{"formula": "HfPtCuZn", "sg": "F-43m", "xc": "DFT-LDA", "N(E) within ~0.2 eV of E_F [states/eV per atom]": 0.565, "⟨v_F⟩ [10⁵ m/s]": 4.860}